Simulation summary

We ran HSE06 on a Li–Y defect pair (Liᵢ–Y_Hf) in m-HfO₂ (charge +1, spin 1/2, about C1 symmetry, nucleus: Hf with 7 O at 2.03 to 2.23 Å, 2.23 Å from the atom with the most spin) (remark: a lower, rearranged state exists; the isotropic part lacks core polarization) and found that its ¹⁷⁷Hf principal hyperfine coupling constant (smallest in magnitude) is -13.0 MHz, its ¹⁷⁷Hf A-tensor eigenvalue of intermediate magnitude is -13.8 MHz and its ¹⁷⁷Hf HFC principal value Aii (greatest in magnitude) is -15.3 MHz. We ran BEEF-vdW on rescaled rev-vdW-DF2 geometries on one iridium atom incorporated on the silicon sublattice of NiSi at 1.6 Å below the Ni/Si-terminated (010) face (lattice parameters b < a < c) (remark: the same calculation in rev-vdW-DF2 missed its lab check on pure metals; a host atom moved far off its site; metastable, as a structure with a displaced host atom lies lower) and found that its Ir-for-Si substitution energy vs. solid iridium and silicon is 0.63 eV and its segregation energy relative to the equivalent site 5.0 Å below the surface (negative if this site is favored) is -1.53 eV. When the reaction Ir(C2H4)2(acac)* → Ir(CH3C(O)CC(CH3)O)(C2H4)2* + H* on Ir(211) precovered with 4.4 Al per nm² (1.82 nm² cell, acac: acetylacetonate) is calculated with harmonic transition-state theory on optB88-vdW//rev-vdW-DF2 (remark: the same calculation in rev-vdW-DF2 missed its lab check on clean surfaces' barriers; the barrier may be far too high, as the path may not begin at the reactant's lowest pose; may be too fast, as any rise to the separated fragments isn't counted), the log10 of the reactive sticking probability at 300 °C is 0.0. We ran DD-PBE0 on HSE06 geometries on a F–Zn defect pair (Fᵢ–Zn_Ga) in GaN (charge -1, spin 1/2, about Cs symmetry, nucleus: Ga with 4 N at 1.94 to 1.96 Å, 1.94 Å from the atom with the most spin, mean of 2 alike) (remark: the isotropic part lacks core polarization) and found that its A_iso(⁶⁹Ga) is -73.1 MHz and its dipolar hyperfine coupling T(⁶⁹Ga) (A∥ = A_iso + 2T) is -1.70 MHz. We ran HSE06 on r2SCAN geometries on a Zn atom (bonded to 5 O at 1.97 to 2.41 Å) in amorphous 1:1:4 indium-gallium-zinc oxide (defect-free quenched configuration #6) (remark: such values missed their lab check; a learned potential made the glass) and found that its ⁶⁷Zn quadrupolar coupling constant C_Q is 17.1 MHz. We ran r2SCAN+rVV10 on the etch step (*N)2(*NH)Ti(NH2) + HF(g) → (*N)2(*NH)TiF + NH3(g) (HF replacing NH2; Ti in place of the reacting Si atom) on β-Si₃N₄(0001) with surface group densities of 6.0 nm⁻² for NH₂ and 6.0 nm⁻² for NH (supercell cross-section 1.50 nm²) and found that its d(Ti–F) of the new bond in the product is 1.82 Å. We ran r2SCAN ΔSCF on r2SCAN+rVV10 geometries on a Cl atom (bonded to Hf, and to Zn of the surface) of intact adsorbed HfCl4 on fluorinated wurtzite ZnO(10-10), with 11.9 F per nm² (coverage 0.75 per nm²) (remark: its lab check passed, but had no case like this; the surface is metastable, as it has a lower form; at best metastable, as a reacted form is lower; a bond of the surface opens) and found that its EB(Cl 2p3/2) (adsorbate-free surface E_vac = 0, calibrated to one experimental line) is 205.84 eV. We ran ωB97M-V/SMD//B3LYP-D4 on the splitting of the silicon model compound SiH₂F-SiH₃ at the Si-Si bond by the NH₂O⁻ anion in water (3 additional explicit water molecules, 1 M etchant, associative mechanism) (remark: this method missed its lab check; rough, as its top isn't a saddle) and found that its Gibbs energy of activation at 25 °C taken as the largest increase from the reactants or any preceding minimum on or off the reaction path is 75.8 kJ mol⁻¹, its log10 of the Eyring rate constant per bond (s⁻¹) at 25 °C and 1 M etchant is -0.5 and its Eyring log(k2/M⁻¹ s⁻¹) per bond at 25 °C and infinite dilution is 7.9. We ran HSE06 on r2SCAN geometries on a Zn atom (bonded to 4 O; 3.03 Å from the defect) at an O vacancy with one H 2.2 Å away (charge -1; as H on metal; the missing O was bonded to 1 Ga and 3 Zn; the metals nearest to the vacant site are Ga at 1.5 Å, Zn at 1.7 Å, Zn at 1.8 Å, Zn at 2.0 Å and Ga at 3.3 Å) in a-GaZnO (Ga:Zn = 1:1) (remark: such values missed their lab check; a learned potential made the glass; metals trap two of the electrons; the sign means little, as η is near 1) and found that its ⁶⁷Zn quadrupolar coupling constant C_Q is -24.0 MHz. We ran r2SCAN ΔSCF on r2SCAN+rVV10 geometries on a Cl atom (bonded to Sn; Cl-Sn 2.33 Å; one of 3 alike) of intact adsorbed SnCl4 on Si(100)-(2×1), with one OH and one H on each dimer, and every OH on the same side of the row (coverage 0.85 per nm²) (remark: not checked against measurements; the surface is metastable, as it has a lower form; at best metastable, as a reacted form is lower; less sure, as electrons probably drifted into a level that the hole pulls down) and found that its Cl 2p3/2 core-level shift (CLS) from the line of Cl bound to Sn in gas-phase SnCl₄ is -2.42 eV and its core-hole screening part of the Cl 2p3/2 CLS relative to Cl bonded to Sn in an isolated SnCl₄ molecule is -1.54 eV. When Al(N(CH3)2)3 adsorbed on Al/Ni-terminated NiAl(110) precovered with 6.1 Cl per nm² (cell cross-section 1.64 nm^2) is calculated with optB88-vdW//rev-vdW-DF2 (remark: the same calculation in rev-vdW-DF2 missed its lab check on clean surfaces; the search may have missed a lower arrangement of the layer), the adsorption energy, with more negative values meaning stronger binding is -2.57 eV and the adsorption energy penalty vs. the clean surface (positive = weaker binding) is 0.13 eV. We ran r2SCAN on HSE06 geometries on Ge on Al's site next to a vacancy of Al in wurtzite AlN (P63mc) (charge +1, spin 3/2, about Cs symmetry, nucleus: Al with 4 N at 1.87 to 1.90 Å, 4.61 Å from the atom with the most spin) (remark: the isotropic part lacks core polarization) and found that its ²⁷Al Fermi contact coupling A_iso is -9.52 MHz and its ²⁷Al anisotropic hyperfine constant b (A∥ = a + 2b) is 0.24 MHz.